- C54 TiGe2: DFT-PBEsol reflectance at 589 nm 51.23 %, refractive index at 589 nm 4.087, extinction coefficient at 589 nm 2.765, refractive index at 193 nm 1.228, extinction coefficient at 193 nm 3.235
- orthorhombic ZrNb2Ti3Ge2Si (space group No. 38): DFT-PBEsol reflectance at 589 nm 54.25 %, refractive index at 589 nm 2.561, refractive index at 193 nm 1.754, extinction coefficient at 193 nm 2.123